Sr2PtH4 in I4/mmm by vdW-DF3-opt1 → hole mass (harmonic mean over directions) 0.546 m_e, shear modulus (Hill average) 26.86 GPa, Young's modulus (Hill average) 68.08 GPa, elastic constant C11 92.99 GPa, elastic constant C12 25.34 GPa
weberite-type La3TaO7 in Cmcm, +0.5% uniaxial strain along [100] by r²SCAN → volume 15.0 Å³/atom
MgBeZnSe3 in P3m1, +3.6% shear strain between [1-100] and [0001] by r²SCAN → energy relative to the unstrained cell 1.762 meV/atom, shear stress 0.697 GPa
wurtsalt ZnZrN2 by HSE06 → theoretical band gap 3.15 eV
YNi4Si in Cmmm by MS1 → volume 13.3 Å³/atom
Au3In in I4/mmm by HSEsol+SOC → density of states within about 0.2 eV of the Fermi level 0.263 states/eV per atom
TlTeS in P1, under biaxial strain of +0.75% in the (001) plane by r²SCAN+SOC → energy relative to the unstrained cell 0.223 meV/atom, mean in-plane stress, positive in tension 0.155 GPa
K2Na2Cd4BiAs3 in I4mm by PBEsol → bulk modulus 27 GPa
Ge2S3Te in P3m1 by r²SCAN-L (remark: doubtful: it includes the strain energy of another functional's geometry) → formation energy -0.13 eV/atom
Ti2GaSb3 in P-4m2 by PET-OMAD-S (machine-learned potential) (remark: without LO-TO splitting) → highest zone-center phonon frequency 258 cm-1
Ba3Ti2O7 in Fmm2, -2.25% [010] uniaxial strain by SevenNet-0 (machine-learned potential) → energy relative to the unstrained cell 2.812 meV/atom, uniaxial stress, positive in tension -2.675 GPa
Ba4N2Se in Cmcm by PBEsol → lowest optical phonon at the zone centre (negative if imaginary) -115.3 cm⁻¹
stannous sulfide in P3m1, under biaxial strain of +0.75% in the (0001) plane by PBEsol on HSE06 bands + spin-orbit coupling → electron mobility at 300 K (mean over directions) 97.67 cm²/(V s), electron mobility at 300 K (in the strained plane, on average) 108.0 cm²/(V s), electron mobility at 300 K (normal to the strained plane) 77.06 cm²/(V s); vs experimental value: SnS (Pnma): electron mobility 8.3 cm²/(V s) (polycrystal, n-type, grain-boundary scattering present)
RbCsSc2S4 in P-6m2 by r²SCAN → lattice constant a 3.863 Å, lattice constant c 15.53 Å, density 3.611 g/cm³, mean distance to the nearest neighbour 2.807 Å
BeAg2GeTe3Se in P1, under biaxial strain of -1.5% in the (001) plane by PET-OMAD-S (machine-learned potential) → lowest optical phonon at the zone centre (negative if imaginary) 27.35 cm⁻¹
Rh3PtGa2 in P2/m by HSE06 → formation energy -0.64 eV/atom
NaLiAu2F8 in C2/m, under biaxial strain of +3.6% in the (001) plane by evGW@r²SCAN → theoretical band gap 8.15 eV
Sr2TiZrO6 in C2/m by HISS → elastic Debye temperature 528.9 K
Rb2Cs2OBr2 in I4/mmm by BLYP+D3 (remark: doubtful: the gap is so narrow that the bands may be inverted) → mean electron effective mass 0.35 m_e
Ta4AlGe in I422 by LDA → density of states within about 0.2 eV of the Fermi level 0.606 states/eV per atom
MgY3O in Pm-3m by LDA → volume 21.1 Å³/atom
Zr4V4Al3Ga in Amm2 by SOGGA11 → theoretical band gap 0.00 eV
In2AlN3 in P-3m1 by SG4 → theoretical smallest direct gap 1.173 eV
Hf2ZrTa3Ti6 in Cmmm by PBEsol → formation energy 0.07 eV/atom